r²SCAN gives Sr4LaO(BO3)3 (Cm) a formation energy of -3.17 eV per atom.

r²SCAN gives the (102) surface of Zr6ON2 (Pnnm) a surface energy of 2.02 J/m².

r²SCAN gives monoclinic Cu$_{6}$Zn$_{3}$Sn$_{3}$Se$_{4}$S$_{8}$ (Cm, no. 8) a density of 5.00 g/cm³, an energy above competing phases of 18 meV/atom and a cohesive energy of 3.50 eV/atom.

r²SCAN+rVV10 gives Sr2Ga (C2/m) a density of 3.41 g/cm³, an energy above competing phases of 24 meV/atom, a cohesive energy of 2.62 eV/atom and a states at Fermi level of 0.81 per eV per atom.

HSE06 gives CuNbO3 (C2/m) a lattice thermal conductivity in its best direction at 300 K by the Boltzmann equation in HSE06 of 4.25 W/(m K).

r²SCAN+U gives Zn3V2O8 (C2/m) a density of 4.96 g/cm³ and an energy above competing phases of 4 meV/atom. In experiments on Zn3V2O8 (Cmce), the density is 5000 kg/m³, or 5 g/cm³.

r²SCAN gives the (1 0 0) face of monoclinic CuSn$_{2}$As$_{3}$ (Cc, no. 9) a surface energy of 0.65 J/m².

r²SCAN+rVV10 predicts that the (31-1) surface of Sc3Te2Se2 (C2/m) has a work function of 4.02 eV.

r²SCAN+U predicts that triclinic Ti$_{6}$VO$_{12}$ (P1, no. 1) has a density of 4.54 g/cm³ and an energy above competing phases of 35 meV/atom.

r²SCAN gives trigonal La$_{3}$ZnGa$_{2}$ (P$\bar{3}$m1, no. 164) a density of 6.41 g/cm³, an energy above competing phases of 41 meV/atom, a cohesive energy of 3.69 eV/atom and a states at Fermi level of 0.84 per eV per atom.

r²SCAN+rVV10 gives rhombohedral PbBi$_{2}$Se$_{4}$ (R$\bar{3}$m, no. 166) a calculated band gap of 0.70 eV. Experimentally, it has a band gap of 0.32 eV.

r²SCAN+U with the gap of HSE06, with independent particles predicts that monoclinic Zn$_{2}$V$_{4}$O$_{9}$ (C2/c, no. 15) has a film's extinction coefficient k at 248 nm of 0.68 and a film's refractive index n at 248 nm of 2.84.